Computed values

Within OFR2, MgBa2SeO6 [Fm-3m, no. 225] is found to have a theoretical band gap of 0.90 eV.
HgLi2SiSe3Te [Cc, no. 9] was studied in HSE, where its theoretical band gap equals 1.88 eV.